DFT results

We ran harmonic transition-state theory on r2SCAN+rVV10//rev-vdW-DF2 on the reaction Ru(C6H6)(chd)* + O* → Ru(C6H6)* + cyclo[CH(O)CH2CH2CHCHCH]* on Ru(10-11) (chd: 1,3-cyclohexadiene) (remark: the same calculation in rev-vdW-DF2 missed its lab check on barriers; an adsorbate's ring lies on the surface, and has nearly left its metal; the path may rise further; only an estimate, as no saddle converged) and found that its log10(k_rev/s⁻¹) at 300 °C, per site at unit coverages is -19.1.
When H2O2* → OOH* + H* on Ir(111) with 2.5 Me-amd per nm² (1.61 nm² cell, Me-amd: N,N'-dimethylacetamidinate) is calculated with harmonic transition-state theory on RPBE//rev-vdW-DF2 (remark: an adsorbed state may be short-lived), the log10(k_rev/s⁻¹) at 300 °C, per site at unit coverages is 9.4.